Calculated properties

- FeAl₃Si₂(001) on a tungsten carbide (101̄0) substrate: r2SCAN+rVV10 W_sep 3.45 J/m², shortest nearest-neighbour distance across the interface 1.95 Å, junction contact potential -0.991 eV
- KHoS₂(101̄4) on a hexaindium heptasulfide (100) substrate: r2SCAN+rVV10 W_sep 0.723 J/m², shortest nearest-neighbour distance across the interface 2.64 Å, dipole potential step across the interface -0.672 eV
- C2/c Bi2Ti4O11(20-1) on P-3m1 HfS2(0001): r2SCAN+rVV10 W_sep 0.264 J/m², shortest nearest-neighbour distance across the interface 3.08 Å, dipole potential step across the interface 0.137 eV
- Pd₄Se(100) on a silicon(110) substrate, coincidence cell 2: r2SCAN+rVV10 (remark: this method failed a lab check: work of separation) W_sep 4.10 J/m²
- indium phosphide (100) on a strontium oxide (100) substrate: r2SCAN+rVV10 W_sep 0.840 J/m², shortest nearest-neighbour distance across the interface 2.18 Å, dipole potential step across the interface 2.26 eV
- gold(III) oxide (010) on an osmium diphosphide (001) substrate: r2SCAN+rVV10 W_sep 3.47 J/m², shortest nearest-neighbour distance across the interface 1.57 Å, dipole potential step across the interface 0.727 eV
- R-3m BaTiF6(10-10) on P-421m BaSe3(001): r2SCAN+rVV10 W_sep 0.414 J/m², shortest nearest-neighbour distance across the interface 2.73 Å, dipole potential step across the interface -0.918 eV
- strontium metaantimonate (101̄2) on a monoclinic bismuth vanadate (010) substrate: r2SCAN+rVV10 W_sep 1.04 J/m², shortest nearest-neighbour distance across the interface 2.07 Å, dipole potential step across the interface 0.251 eV